Mg7V in I4/mmm, under biaxial strain of -1.2% in the (110) plane / GGA-PBE / out-of-plane strain ε⊥ for the (110) orientation 1.630 %
CoZnTe2 in P-4m2, under biaxial strain of +3% in the (001) plane / BLYP / magnetic moment 0.00 Bohr magnetons per atom
CuInO2 in P4mm / GGA-PBEsol / lattice constant a 3.923 angstrom / lattice constant c 3.105 angstrom / mass per unit volume 7.311 g/cm³ / mean nearest-neighbour distance 2.051 angstrom
TiNbSe4 in Cmmm / GGA-PBEsol / lowest zone-center optical phonon frequency (negative if imaginary) 26.33 cm⁻¹
AlBN2 in P-4m2, [100], [001] shear strain component = +3.6% / r²SCAN / strain-induced change in total energy 7.387 meV/atom / stress in shear 8.127 GPa
WMoS4 in R3m, under biaxial strain of +1% in the (0001) plane / GFN1-xTB (tight binding) (remark: doubtful: it relaxed to a cell whose proportions differ from the given one's by over 8%) / direction-averaged hole mass mh (harmonic mean) 0.627 mₑ / strain-induced change in total energy 2.202 meV/atom / half-trace of the in-plane stress tensor (compression negative) 2.046 GPa
Cs4SnPbCl12 in P4/mmm / AM05 (remark: doubtful: it includes the strain energy of another functional's geometry) / E_f -1.40 eV atom⁻¹
NaLaSi4 in Pmmm / PET-OMat-S (machine-learned potential) / average volume per atom 21.6 Å^3/atom